{"compound": "HCl-modified GaN(0001) (7.6 HCl adsorbed per nm², top Ga initially 75% OH-capped and 25% H₂O-capped)", "system": "simulation cell with a 1.05 nm² cross-section parallel to the surface", "method": "r2SCAN+rVV10", "remark": "a rebuilt layer, which a real surface needn't reach; from a provisional projection; the polar slab has an unscreened field; the starting surface has a lower form", "average ICOHP of the Cl-Ga bonds for added Cl coordinated to 1 Ga [eV]": -6.16, "mean Cl-Ga bond order (ICOBI) for added Cl bonded to 1 Ga": 0.75}